DFT results

Rh (metallic rhodium) (Fm-3m), Al_Rh + N_i defect complex, 108-site cell, d_pair = 4.27 Å, 1 host neighbor in common, CN(N–Rh) = 6 | PBEsol on rescaled r2SCAN geometries (remark: not checked against measurements) | binding energy (positive if they attract) 0.057 eV
one F atom on free-standing monolayer h-BN with a four-atom hole (one N and its three neighbours) whose 6 rim atoms each carry one H | HSE06-D3(BJ) on r2SCAN+rVV10 geometries (remark: barely checked against measurements) | binding energy (at its deepest site, against the free atom, positive if bound) 1.63 eV | energy relative to ½ F2 (at its deepest site) -0.87 eV | energy relative to an adatom on the pristine sheet (at its deepest site) -0.54 eV
Mo (molybdenum) (Im-3m), Si_Mo + N_i defect complex, 108-site supercell, pair distance 2.72 Å, no shared host neighbors, N coordinated to 5 Mo | RPBE on rescaled r2SCAN geometries (remark: not checked against measurements; the interaction reaches far, so further shells and periodic images may matter) | binding energy (positive if they attract) -0.283 eV
NiSi (nickel monosilicide) (Pnma), As–C complex, with As substituting for Si and C sitting off-center in the Ni vacancy,, MnP structure type, 96-site cell, separated by 3.41 Å (3.93 Å between the unrelaxed lattice sites), 1 common host neighbour(s), C with 4 Si and 1 Ni neighbours | RPBE on rescaled r2SCAN geometries (remark: not checked against measurements; may include binding to the vacancy beside C; the interaction reaches far, so further shells and periodic images may matter) | binding energy (positive if they attract) 0.107 eV
Ru (P63/mmc), Mn-Mn pair (Mn on Ru's site), 96-site supercell, 4.25 Å apart, on lattice sites 4.27 Å apart, sharing 3 host neighbours, parallel moments | PBEsol on rescaled r2SCAN geometries (remark: the same calculation in r2SCAN missed its lab check on indium's pairs in Cu and Ag; the functionals find different magnetic states) | binding energy (positive if they attract) -0.001 eV
one Br atom on free-standing graphene with a single C vacancy whose 3 rim atoms are replaced by N | HSE06-D3(BJ) on r2SCAN+rVV10 geometries (remark: barely checked against measurements) | binding energy (at its deepest site, against the free atom, positive if bound) 0.95 eV | energy relative to ½ Br2 (at its deepest site) 0.20 eV | energy relative to an adatom on the pristine sheet (at its deepest site) -0.37 eV
Nb (niobium metal) (Im-3m), Ta_Nb + O_i defect complex, 2.24 Å pair in a 108-site cell, 4 host atoms common to both first shells, O–Nb coordination number 5 | DFT-r2SCAN (remark: not checked against measurements) | binding energy (positive if they attract) -0.077 eV
Al (aluminum) (Fm-3m), interstitial H-H pair, pair distance 1.93 Å, one H in a cage of 4 aluminum atoms and the other in a cage of 6, cages sharing 3 host atoms, 108-site periodic cell | RPBE on rescaled r2SCAN geometries (remark: not checked against measurements) | binding energy (positive if they attract) -0.095 eV
Cu (copper) (Fm-3m), substitutional Ni-Cl pair (both on Cu sites), 108-site supercell, pair separation 3.72 Å, lattice-site separation 3.57 Å, 4 common host neighbors | RPBE on rescaled r2SCAN geometries (remark: the same calculation in r2SCAN missed its lab check on indium's pairs in Cu and Ag) | binding energy (positive if they attract) -0.021 eV
one Se atom on suspended monolayer h-BN containing a six-atom single-ring pore edged by 6 atoms, each terminated with one H | r2SCAN+rVV10 (remark: barely checked against measurements; a lower state that displaces an atom of the sheet isn't counted) | binding energy (at its deepest site, against the free atom, positive if bound) 0.68 eV | energy relative to an adatom on the pristine sheet (at its deepest site) -0.24 eV
Ir (Fm-3m), Cu-O pair (Cu on Ir's site and O off-centre on a vacant Ir site), 108-site supercell, 1.92 Å apart, on lattice sites 2.72 Å apart, sharing 2 host neighbours, O beside 2 Ir | DFT-r2SCAN (remark: this method missed its lab check on indium's pairs in Cu and Ag; may include binding to the vacancy beside O) | binding energy (positive if they attract) 0.229 eV
one Zr atom on suspended single-layer 1T-SnS2 with a closest-spaced pair of V_S, one per face | r2SCAN+rVV10 (remark: this method missed its lab check; a lower state that displaces an atom of the sheet isn't counted) | binding energy (at its deepest site, against the free atom, positive if bound) 7.56 eV | energy relative to bulk Zr (at its deepest site) -1.61 eV | energy relative to an adatom on the pristine sheet (at its deepest site) -1.44 eV
single Ga atom adsorbed on a free-standing 1H-MoS2 monolayer containing one substitutional Re at one Mo site | HSE06+rVV10 on r2SCAN+rVV10 geometries (remark: the same calculation in r2SCAN+rVV10 missed its lab check) | binding energy (at its deepest site, against the free atom, positive if bound) 1.83 eV | energy relative to the free atom (at the transition state for passing through) 2.05 eV | energy relative to an adatom on the pristine sheet (at its deepest site) -0.32 eV | energy relative to an adatom on the pristine sheet (at the transition state for passing through) 3.56 eV
one S atom on free-standing graphene with a trivacancy | rev-vdW-DF2 on r2SCAN+rVV10 geometries (remark: barely checked against measurements) | binding energy (at its deepest site, against the free atom, positive if bound) 6.03 eV | energy relative to an adatom on the pristine sheet (at its deepest site) -5.19 eV
Zr adatom on free-standing 1L 1H-MoSe2 with one top-face Se atom exchanged for O | RPBE on r2SCAN+rVV10 geometries (remark: the same calculation in r2SCAN+rVV10 missed its lab check; a lower state that displaces an atom of the sheet isn't counted) | binding energy (at its deepest site, against the free atom, positive if bound) 3.43 eV | energy relative to an adatom on the pristine sheet (at its deepest site) -1.55 eV
isolated Zr atom on free-standing monolayer h-BN with a four-atom hole (one N and its 3 neighbours) passivated by one H on each of its 6 rim atoms | HSE06+rVV10 on r2SCAN+rVV10 geometries (remark: the same calculation in r2SCAN+rVV10 missed its lab check) | binding energy (at its deepest site, against the free atom, positive if bound) 1.17 eV | energy relative to the free atom (at the transition state for passing through) -0.05 eV | energy relative to an adatom on the pristine sheet (at its deepest site) -0.06 eV | energy relative to an adatom on the pristine sheet (at the transition state for passing through) 1.06 eV
one Sr atom on free-standing monolayer 1T-ZrS2 with one S vacancy in the upper face | HSE06+rVV10 on r2SCAN+rVV10 geometries (remark: the same calculation in r2SCAN+rVV10 missed its lab check) | binding energy (at its deepest site, against the free atom, positive if bound) 3.48 eV | energy relative to the free atom (at the transition state for passing through) 0.08 eV | energy relative to an adatom on the pristine sheet (at its deepest site) 0.26 eV | energy relative to an adatom on the pristine sheet (at the transition state for passing through) 3.81 eV
single P atom on free-standing 1L h-BN with a four-atom vacancy of one N plus its three first neighbours | r2SCAN+rVV10 (remark: barely checked against measurements) | binding energy (at its deepest site, against the free atom, positive if bound) 8.45 eV
one Mo atom on suspended single-layer 1T-PtS2 with a closest-spaced pair of V_S, one per face | RPBE on r2SCAN+rVV10 geometries (remark: the same calculation in r2SCAN+rVV10 missed its lab check; the empty opening is metastable; at its deepest site the atom has taken the place of one Pt, which it pushed off; a lower state that displaces an atom of the sheet isn't counted) | binding energy (at its deepest site, against the free atom, positive if bound) 4.10 eV | energy relative to an adatom on the pristine sheet (at its deepest site) -2.30 eV
Al single atom + 2 V_S2 (adjacent columns) in free-standing 1H-MoS2 monolayer | RPBE on r2SCAN+rVV10 geometries (remark: the same calculation in r2SCAN+rVV10 missed its lab check; at its deepest site the atom has taken the place of one Mo, which it pushed off) | binding energy (at its deepest site, against the free atom, positive if bound) 2.42 eV | energy relative to an adatom on the pristine sheet (at its deepest site) -1.43 eV
W (tungsten) (Im-3m), pair of carbon and oxygen interstitials, 108-site supercell, C–O distance 2.51 Å, 2 shared host neighbors, C coordinated by 6 W and O by 4 W | DFT-r2SCAN (remark: not checked against measurements; the interaction reaches far, so further shells and periodic images may matter) | binding energy (positive if they attract) 0.615 eV